Calculations on Cd2PCl (P4mm) with DFT-PBE (remark: doubtful: it includes the strain energy of another functional's geometry) yield a formation energy of -0.32 eV atom⁻¹.

With AM05, we obtain for trigonal ZnSiCl6 (P3, #143) (remark: doubtful: it includes the strain energy of another functional's geometry) a formation energy of -0.97 eV atom⁻¹.

With PET-OMAD-S (machine-learned potential), we obtain for monoclinic In4P2AsSb (Cm, #8) a formation energy of -0.15 eV atom⁻¹.

With DFT-PBEsol, we obtain for half-Heusler PtHfGe (F-43m, #216) a formation energy of -1.00 eV atom⁻¹.

With DFT-PBE, we obtain for trigonal Hf2TiS6 (P-3m1, #164) (remark: doubtful: it includes the strain energy of another functional's geometry) a formation energy of -1.53 eV atom⁻¹.

With PET-OMat-S (machine-learned potential), we obtain for trigonal MoRuN2 (P-3m1, #164) a formation energy of 0.04 eV atom⁻¹.

Calculations on trigonal ZnPbNCl (P3m1, #156) with r2SCAN+D3(BJ) (remark: doubtful: it includes the strain energy of another functional's geometry) yield a formation energy of -0.33 eV atom⁻¹.

With DFT-PBEsol, we obtain for Y3AsSe3 (R3m) a formation energy of -1.06 eV atom⁻¹.